DFT results

tetragonal P2Zn3 by PBE → lattice constant a 8.113 Å, lattice constant c 11.41 Å, density 4.563 g/cm³, mean distance to the nearest neighbour 2.368 Å, shortest distance from Zn to its first shell of neighbours 2.339 Å, longest distance from Zn to its first shell of neighbours 2.611 Å; vs experimental value: a = 8.097, c = 11.45 Å (tetragonal), density = 4.55 g/cm³ (tetragonal, 286 K)
Cl2F3Li5 (R-3m, No. 166) by PBEsol → hole mass (harmonic mean over directions) 0.846 m_e
Ba3Nb2O9Sr (P-3m1, No. 164) by PBEsol → computed band gap 3.05 eV
W4SeTe7 (P3m1) by PBEsol (remark: doubtful) → hole mass (harmonic mean over directions) 1.268 m_e
EuIn2Si2 (P4mm), +2.4% uniaxial strain along [001], other dimensions held by PBEsol → net moment 1.38 μB/atom
Nb2O8VW (Cmm2, No. 35), under biaxial strain of -1.5% in the (001) plane by PBEsol → computed band gap 0.00 eV
MnO4Pt2 (Fd-3m, No. 227) by PBE+U → energy of formation -0.90 eV/atom
AlIn3Sb4 (P3m1, No. 156) by HSE06 → computed smallest direct gap 0.592 eV
Cr2OTeI2 (Pmm2) by rev-vdW-DF2 → volume 25.3 Å³/atom
NbO4Y (P-4m2, No. 115), at 12 GPa by PBE → change in volume -6.329 %
ReS4V, isolated sheet by optB88-vdW → electron affinity 4.56 eV
CdHgSSe (P3m1, No. 156) by PET-OMAD-S (machine-learned potential) → elastic constant C44 12.00 GPa, Poisson's ratio (Hill average) 0.379, longitudinal speed of sound in a polycrystal 3.344 km/s, transverse speed of sound in a polycrystal 1.477 km/s, elastic Debye temperature 166.1 K
CdHgSTe (P3m1), -1% biaxial strain in the (0001) plane by PBEsol (remark: without LO-TO splitting) → top optical phonon 259 cm-1
S2Ta, isolated sheet, same cell size and shape as TaSe2 by PBE (remark: without LO-TO splitting) → top optical phonon 345 cm-1
CsF6NaSn (P3m1, No. 156) by SevenNet-l3i5 (machine-learned potential) → energy of formation -2.70 eV/atom
KGdCo2O6 (P4/mmm) by PBEsol → volume 10.5 Å³/atom
MoSSe3W (P3m1, No. 156), under uniaxial strain of -0.8% in the [11-20] direction by PBE+D3(BJ) → lattice constant a 3.243 Å, lattice constant c 25.24 Å, density 7.966 g/cm³, mean distance to the nearest neighbour 2.486 Å, shortest distance from S to its first shell of neighbours 2.408 Å, longest distance from S to its first shell of neighbours 2.421 Å
CoO4V (Cmmm, No. 65), under biaxial strain of -1% in the (100) plane by MACE-MPA-0 (machine-learned potential) → volume 10.1 Å³/atom
HfPb (Pm-3m, No. 221) by PBE → density of states within about 0.2 eV of the Fermi level 1.304 states/eV per atom
O6Pb2SbSc (I4/mmm, No. 139) by PET-OMat-S (machine-learned potential) → volume 13.7 Å³/atom
Mo2SSe3, isolated sheet, uniaxially strained by +1% along a shortest lattice vector by Stillinger-Weber (force field) (remark: without LO-TO splitting) → top optical phonon 469 cm-1
Au2ClBr (I41md), -1.2% biaxial strain in the (001) plane by PBE → computed smallest direct gap 2.013 eV
Pt2GaSb (Pmn21), +2.4% biaxial strain in the (001) plane by PBE → density of states within about 0.2 eV of the Fermi level 0.273 states/eV per atom
AlC4SiTi6 (P-6m2, No. 187), under biaxial strain of +2% in the (0001) plane by PBE → strain normal to the (0001) plane -1.015 %
OSn (Cmc2_1, No. 36), at 1.5 GPa by PBE+D3(BJ) → longest distance from O to its first shell of neighbours 2.415 Å, change in volume -4.698 %
Fe2NiPt (Cmmm, No. 65), under biaxial strain of -1% in the (010) plane by EAM (force field) → volume 11.7 Å³/atom
MoN2W (Pmm2, No. 25) by rev-vdW-DF2 → density of states within about 0.2 eV of the Fermi level 0.529 states/eV per atom, mean Fermi velocity 5.416 10⁵ m/s
zincblende CSn (F-43m, No. 216) by r²SCAN → bulk modulus 136 GPa
CdSeSnTe (R3m, No. 160) by LDA → elastic constant C13 46.61 GPa, elastic constant C33 75.95 GPa, elastic constant C44 27.73 GPa, Poisson's ratio (Hill average) 0.326, longitudinal speed of sound in a polycrystal 3.590 km/s, transverse speed of sound in a polycrystal 1.823 km/s
PbIn2Te4, sheet, on the lattice of PbBi2Te4 by HSE06 → computed band gap 0.40 eV
W4S7Se (P3m1), -3% uniaxial strain along [11-20], other dimensions held by rev-vdW-DF2 → mean distance to the nearest neighbour 2.412 Å, shortest distance from S to its first shell of neighbours 2.397 Å, longest distance from S to its first shell of neighbours 2.423 Å
h-BN (P6_3/mmc, No. 194), under uniaxial strain of +2% in the [11-20] direction by rev-vdW-DF2 → mean electron mass 0.53 m_e